First-principles data

* Cd2Zn2HgSTe4 [P1], P1 order with 50% unlike pairs: HSE06 calculated electronic band gap 1.35 eV
* LuAlB2O6 [R-3]: r2SCANh calculated electronic band gap 7.49 eV